First-principles data

At the DFT-PBE level, cubic NaPbI3 (Pm-3m) shows an E_form of -0.85 eV atom⁻¹.

At the DFT-PBEsol level, orthorhombic HFeO2 (Pnma) shows an E_form of -1.23 eV atom⁻¹. Experiment gives Fe2O3(H2O) (phase not stated) a formation enthalpy of -267.2 kcal/mol (298 K).

According to PBE+D4, monoclinic In6P4AsSb (Cm) (remark: doubtful: it includes the strain energy of another functional's geometry) has an E_form of -0.12 eV atom⁻¹.

At the DFT-PBEsol level, orthorhombic Na2NiO2 (Cmc21) shows an E_form of -1.24 eV atom⁻¹.

At the r²SCAN+D3(BJ) level, rhombohedral LiBe2BO3F2 (R32) shows an E_form of -2.88 eV atom⁻¹.

According to DFT (LDA), orthorhombic AlBNAs (Pmm2) has an E_form of -0.51 eV atom⁻¹.

At the DFT (LDA) level, WReTe4 (P-6m2) (remark: doubtful: it includes the strain energy of another functional's geometry) shows an E_form of 0.07 eV atom⁻¹.

According to DFT-r2SCAN, tetragonal PbSrSn2O6 (P4/mmm) has an E_form of -2.00 eV atom⁻¹.

At the MACE-MPA-0 (machine-learned potential) level, tetragonal Ge2ZrTiO6 (P4/mmm) shows an E_form of -2.09 eV atom⁻¹.

At the DFT-PBEsol level, AuCo2AlO4 (C2/m) shows an E_form of -1.08 eV atom⁻¹.

At the SCAN level, monoclinic Ta3Mo4 (C2/m) (remark: doubtful: it includes the strain energy of another functional's geometry) shows an E_form of -0.18 eV atom⁻¹.

At the DFT-PBE level, HfCrN2 (Imm2) shows an E_form of -0.94 eV atom⁻¹.